- ScRu2Bi (Fm-3m): PBEsol volume 16.6 Å³/atom
- Ag5Sc4Mg (P4/mmm, #123): r2SCAN volume 19.6 Å³/atom
- AgScS2 (P3m1, #156): r2SCAN volume 20.9 Å³/atom
- Pt4Rh4TiSc3Mg4 (P-42m, #111): r2SCAN volume 15.8 Å³/atom
- Ga4InP4As (R3m, #160): r2SCAN+rVV10 volume 21.6 Å³/atom
- Ga2Co2Ge (P-3m1, #164): r2SCAN volume 13.3 Å³/atom
- Pb3InRu2 (Fmmm, #69): r2SCAN+SOC volume 23.3 Å³/atom
- TiHfGe (I4/mmm, #139): r2SCAN+SOC volume 17.6 Å³/atom
- NpSb2 (Cmce, #64): PBEsol volume 25.8 Å³/atom
- MnCr2V (I4/mmm, #139): PBEsol volume 11.3 Å³/atom
- CrMoAs2 (Pmc21): SevenNet-0 (machine-learned potential) volume 15.9 Å³/atom
- Sn4CdZn3As6Sb2 (P1, #1): PBEsol volume 27.2 Å³/atom
- YScRhPd (Imm2): r2SCAN volume 19.0 Å³/atom
- W4Nb (C2/m, #12): PBEsol volume 16.0 Å³/atom
- VHfS2Se2 (Cm, #8): rVV10 volume 22.0 Å³/atom
- Cu2ZrS3 (C2/m): PET-OMAD-S (machine-learned potential) volume 18.1 Å³/atom
- Ir5Mn (Cmmm, #65): SevenNet-l3i5 (machine-learned potential) volume 14.1 Å³/atom
- SnGe2 (I-4m2): PBEsol volume 26.7 Å³/atom
- Ti8HfNi9 (P31m, #157): MACE-MPA-0 (machine-learned potential) volume 13.9 Å³/atom
- BiSn2Ga (I-42d, #122): r2SCAN volume 33.8 Å³/atom
- PrIr2Ge2 (P4/nmm): PBEsol volume 17.9 Å³/atom
- Pb2BeMgP4 (I-4, #82): PBEsol volume 23.2 Å³/atom
- V2CaO5 (Cmcm, #63): PBEsol volume 14.2 Å³/atom
- La3ScO6 (Amm2): PBEsol volume 15.3 Å³/atom